zircon-type YAsO4 [I41/amd] by DFT-r2SCAN -> effective mass of electrons 0.50 m_e
CrVO3 [C2] by r2SCAN+U -> effective mass of electrons 18.00 m_e
LiLa4AgO8 [Cmmm] by DFT-r2SCAN -> effective mass of electrons 1.20 m_e
Y2Zr2S7 [Imm2] by DFT-r2SCAN -> effective mass of electrons 0.71 m_e
Na2Mn2TiS6 [C2/m] by DFT-r2SCAN -> effective mass of electrons 2.70 m_e
CaNi3(CO3)4 [R32] by r2SCAN+U -> effective mass of electrons 6.90 m_e
gadolinium hafnate [C2/m] by DFT-r2SCAN -> effective mass of electrons 0.57 m_e
C3H4Cl2CuN2S [P2_1/c] by r2SCAN+rVV10 -> effective mass of electrons 40.00 m_e
Cu3Mg2SbO6 [R-3c] by DFT-r2SCAN -> effective mass of electrons 0.68 m_e
Li2CeMoO4 [I-4m2] by r2SCAN+U -> effective mass of electrons 0.70 m_e
C15H17BrO3S [P-1] by r2SCAN+rVV10 -> effective mass of electrons 5.50 m_e
C14H10Cl2Fe2O4Si [C2/c] by r2SCAN+rVV10 -> effective mass of electrons 9.60 m_e
β-MnTe2O5 by r2SCAN+U -> effective mass of electrons 1.10 m_e
Na3LiZnTeO6 [C2] by DFT-r2SCAN -> effective mass of electrons 0.44 m_e
Gd5V2O12 [C2] by r2SCAN+U -> effective mass of electrons 7.80 m_e
Cs2PaI6 [Fm-3m] by r2SCAN+rVV10 -> effective mass of electrons 8.20 m_e
BaSr4Ti5O15 [P4/mmm] by DFT-r2SCAN -> effective mass of electrons 0.72 m_e
BaGdCuSeS2 [Cmcm] by r2SCAN+rVV10 -> effective mass of electrons 0.69 m_e
K2OsCdH6 [P-3m1] by DFT-r2SCAN -> effective mass of electrons 0.92 m_e
Ba3La2Cr2Ti3O15 [Cmmm] by r2SCAN+U -> effective mass of electrons 2.00 m_e
Ca2MnWO6 [R3] by r2SCAN+U -> effective mass of electrons 6.10 m_e
Na6HF5 [C2/m] by DFT-r2SCAN -> effective mass of electrons 1.80 m_e
C26H32N8O6S2 [P-1] by r2SCAN+rVV10 -> effective mass of electrons 19.00 m_e
Y2BiNpO8 [Cmmm] by DFT-r2SCAN -> effective mass of electrons 1.10 m_e
ordered Mg0.75Zn0.25O [P-43m] by DFT-r2SCAN -> effective mass of electrons 0.34 m_e
NaSb(PO4)2 [C2/m] by DFT-r2SCAN -> effective mass of electrons 0.95 m_e
Ca2CoNpO6 [P2_1/c] by r2SCAN+U -> effective mass of electrons 9.00 m_e
SrAgSBr [R-3m] by r2SCAN+rVV10 -> effective mass of electrons 0.44 m_e
La2CoPdO6 [R-3] by r2SCAN+U -> effective mass of electrons 2.90 m_e
CuH10As4O16 [P-1] by r2SCAN+rVV10 -> effective mass of electrons 32.00 m_e
CsAg7S4 [P4/n] by DFT-r2SCAN -> effective mass of electrons 0.42 m_e
Ge2VI6 [C2/m] by r2SCAN+U+rVV10 -> effective mass of electrons 0.62 m_e